r²SCAN predicts that substitutional nitrogen on the oxygen site in anti-Ruddlesden–Popper Ca4Bi2O (1/5 substitution) has a unit-cell parameter a of 4.753 angstrom, a c-axis lattice parameter of 16.45 angstrom, a ⟨d⟩ from the doped site to its 4 NNs of 2.365 angstrom and a relative change in mean atomic volume of 0.343 %. r2SCAN+D3(BJ) gives substitutional gallium on the zinc site in tetragonal zinc(II) bromide (P4_2/nmc, #137) (1/8 substitution) a unit-cell parameter a of 3.873 angstrom, a c-axis lattice parameter of 11.56 angstrom, a ⟨d⟩ from the doped site to its 4 NNs of 2.583 angstrom and a relative change in mean atomic volume of 2.066 %.